Simulation summary

1. unsupported (101) nanosheet comprising 6 cationic layers of t-HfO2 (P42/nmc), indexed on a 3.6 × 3.6 × 5.2 Å cell, bare, doped with 2 Sc for Hf and 1 O vacancy per 45 Å² cell, dopants in the outermost cation layer: r²SCAN on r²SCAN+rVV10 geometries (remark: not checked against measurements; includes the doped film's leaving its phase) solution energy (taking up bixbyite Sc2O3 and giving off monoclinic HfO2) -0.702 eV per Sc, ΔE_vac(doped) − ΔE_vac(undoped) with ΔE_vac taken as dopant-side face minus far face 1.98 eV